Computed values

At the EAM (force field) level, Ti2Pt [I4/mmm, no. 139] shows a lowest zone-centre optic mode frequency (negative when imaginary) of 156.7 cm-1.